## tetragonal K₂PdH₅ (potassium palladium hydride) (I4/mmm, No. 139)
r2SCAN+rVV10 results
ρ: 2.51 g cm⁻³
formation energy ΔEcp relative to the most competing phases: 19 meV/atom
E_coh per atom: 2.54 eV per atom